{"compound": "BaSrTl2I6", "space_group": "R3", "system": "neutral I-site vacancy (site 1 of 2), periodic cell with 30 atoms", "method": "r²SCAN+D3(BJ)-ATM", "total spin moment ms of the cell [μ_B]": 1, "max. atomic spin moment ms [μ_B]": 0.180}
{"compound": "KTe3O6F", "space_group": "R-3", "system": "neutral F vacancy, 44-atom cell", "method": "DFT-LDA", "remark": "doubtful: the moment doesn't fit the electron count, so bands are partly filled on this k-mesh", "total spin moment ms of the cell [μ_B]": 0.555, "max. atomic spin moment ms [μ_B]": 0.040}
{"compound": "Ba2GeP2", "space_group": "P21/c", "system": "Al substituting for Ge, 1 in 8", "method": "DFT (PBEsol)", "total spin moment ms of the cell [μ_B]": 1, "max. atomic spin moment ms [μ_B]": 0.074}
{"compound": "Ag2Cr2SiS6", "space_group": "C2/m", "system": "Br substituting for S (3-fold site), 1 in 18", "method": "DFT (PBEsol)", "remark": "not the ground state", "total spin moment ms of the cell [μ_B]": 17, "max. atomic spin moment ms [μ_B]": 2.587}
{"compound": "Mg2CdHgSe4", "space_group": "I-42m", "system": "Au on the Hg site, 1/4 substitution", "method": "r²SCAN0", "remark": "doubtful", "total spin moment ms of the cell [μ_B]": 1}
{"compound": "Mo4SSe2Te5", "space_group": "Cm", "system": "N on the Se site (site 2 of 2), 1/4 substitution", "method": "TASK", "remark": "doubtful", "total spin moment ms of the cell [μ_B]": 0.129, "max. atomic spin moment ms [μ_B]": 0.050}
{"compound": "rhombohedral LaAlO3", "system": "Pd on the Al site, 1/8 substitution", "method": "r²SCAN+rVV10", "total spin moment ms of the cell [μ_B]": 1, "max. atomic spin moment ms [μ_B]": 0.648}
{"compound": "Co2P", "space_group": "Cm", "method": "r2SCAN meta-GGA", "total spin moment ms of the cell [μ_B]": 10.48, "max. atomic spin moment ms [μ_B]": 1.333}
{"compound": "cubic antiperovskite Ba3SnO", "system": "Br on the O site, 1/8 substitution", "method": "r²SCAN+rVV10", "remark": "doubtful", "total spin moment ms of the cell [μ_B]": 0.000, "max. atomic spin moment ms [μ_B]": 0.000}
{"compound": "Hg3ZrSe2Cl6", "space_group": "P21/c", "system": "Ga on the Hg site (site 1 of 2), 16.7% Ga-doped", "method": "DFT-LDA", "remark": "doubtful: the moment doesn't fit the electron count, so bands are partly filled on this k-mesh", "total spin moment ms of the cell [μ_B]": 0.654, "max. atomic spin moment ms [μ_B]": 0.132}
{"compound": "Cs2CuAuCl2Br4", "space_group": "I4/mmm", "system": "neutral Cs-site vacancy, periodic cell with 30 atoms", "method": "DD-RSH-CAM", "remark": "doubtful", "total spin moment ms of the cell [μ_B]": 1}
{"compound": "In5AlN5As", "space_group": "P3m1", "system": "neutral In-site vacancy (site 4 of 5), periodic cell with 36 atoms", "method": "HSE06 hybrid DFT", "remark": "doubtful: a label or description may not fit the structure that was computed", "total spin moment ms of the cell [μ_B]": 0.500, "max. atomic spin moment ms [μ_B]": 0.103}